{"compound": "Li2IrAs", "space_group": "F-43m", "system": "(331) surface", "method": "r2SCAN meta-GGA", "γ_surf [J m⁻²]": 0.5}
{"compound": "GeTa5N4", "space_group": "P-6m2", "method": "r2SCAN meta-GGA", "square root of the Fermi-surface average of v_F² [10⁵ m/s]": 4.39, "intraband plasma frequency for a-axis polarisation [eV]": 3.62, "ω_p,b [eV]": 3.62, "plasma frequency for light polarized along c [eV]": 0.73}
{"compound": "molybdic anhydride (MoO3)", "space_group": "Amm2", "system": "gap: G0W0", "method": "the Bethe-Salpeter equation (on r2SCAN's bands)", "BSE binding energy of the lowest singlet exciton [eV]": 0.514, "energy of the first bright exciton relative to the lowest singlet exciton [meV]": 0.000, "offset above S_1 of the lowest singlet exciton that is not optically dark [meV]": 0.000, "total oscillator strength density of the lowest-lying bright exciton [per nm³]": 2.02, "oscillator strength of the first bright exciton along its strongest polarization direction [per nm³]": 6.1, "energy of the lowest singlet exciton relative to the lowest triplet [meV]": 373.6}
{"compound": "Al5 Si1 Zr2", "space_group": "P-4m2", "system": "spin-orbit: if heavy", "method": "r2SCAN meta-GGA", "minimum over directions of the phonon-limited resistivity ρ at 300 K (r2SCAN, with SOC correction if any) [micro-ohm cm]": 12.99, "resistivity along the most resistive direction divided by that along the least resistive (r²SCAN, any spin-orbit correction included)": 1.76, "r2SCAN Ziman electron-phonon resistivity at 77 K, SOC-corrected where applicable [micro-ohm cm]": 1.38, "d ln ρ_e-ph/dT at T = 300 K (r2SCAN, SOC-corrected where applicable) [% per K]": 0.402, "Drude relaxation time at 300 K (r2SCAN, with any spin-orbit correction) [fs]": 27.2, "plasma energy ħω_p (r2SCAN) [eV]": 3.44}
{"compound": "Mg2HfB6", "space_group": "P6/mmm", "method": "r2SCAN+rVV10", "shear modulus G [GPa]": 145, "modulus of elasticity [GPa]": 342}
{"compound": "S10 Sn4 Y9", "space_group": "Cmmm", "method": "r2SCAN meta-GGA", "calculated band gap E_g [eV]": 0.0}
{"compound": "Ag3Cu8AuO6", "space_group": "C2/m", "system": "temperature: 300", "method": "Boltzmann equation in r2SCAN+U", "κ_l,avg (300 K, phonon BTE, r2SCAN+U) [W/m-K]": 1.58, "r2SCAN+U BTE phonon thermal conductivity κ_ph in the direction of poorest heat conduction at 300 K [W/m-K]": 1.32, "average frequency-normalised phonon broadening at 300 K from r2SCAN+U Boltzmann transport calculations [%]": 3.80}
{"compound": "Cu2SiTe3", "space_group": "Cc", "system": "temperature: 900, bands: hse06, carriers: electrons, doping: 19", "method": "phonons at Γ and the response to a field (r2SCAN)", "ε_s (AMSET input)": 15.9, "effective polar-optical-phonon (POP) energy [meV]": 27}
{"compound": "Cs2Te2S", "space_group": "Pnma", "method": "r2SCAN+rVV10", "calculated band gap E_g [eV]": 1.2}
{"compound": "Be1 S2 Zn1", "space_group": "I-42d", "method": "DD-RSH-CAM with spin-orbit coupling", "calculated band gap E_g [eV]": 4.7}
{"compound": "As2 Bi3 Sb1", "space_group": "Cm", "method": "r2SCAN meta-GGA", "mass density [g/cm³]": 8.10, "E_compound − E_competing phases [meV/atom]": 47, "cohesive energy [eV/atom]": 2.49, "Fermi-level density of states [per eV per atom]": 0.084}
{"compound": "Al2 As3 In1 Se1 Zn1", "space_group": "R3m", "system": "temperature: 300", "method": "Boltzmann equation in PET-MAD, on a structure that the potential relaxed and DFT didn't", "average lattice thermal conductivity at 300 K from the Boltzmann transport equation with a machine-learned potential [W/m-K]": 14.27, "lattice thermal conductivity along the most conductive direction at 300 K from the Boltzmann transport equation with a machine-learned potential [W/m-K]": 16.27, "lattice thermal conductivity along the least conductive direction at 300 K (BTE, machine-learned potential) [W/m-K]": 10.28, "lattice thermal conductivity anisotropy ratio κ_max/κ_min at 300 K (BTE, machine-learned potential)": 1.58, "average isotopically pure lattice thermal conductivity at 300 K (BTE, machine-learning potential) [W/m-K]": 14.46, "MLIP-BTE average phonon linewidth normalized by frequency at 300 K [%]": 0.91}